[HSE06] SnGe2SiS8 in P-4: calculated minimum direct energy gap = 3.485 eV
[mTASK] W₂CrSe₄Te₂ in P3m1, -2.4% uniaxial strain parallel to [0001] (remark: not the ground state; doubtful): calculated minimum direct energy gap = 0.764 eV
[MS-PBEl] SiSn in I212121: calculated minimum direct energy gap = 0.586 eV
[DSH+SOC] NaAgHgGeSSe3 in P1, +1% biaxial strain in the (010) plane: calculated minimum direct energy gap = 1.592 eV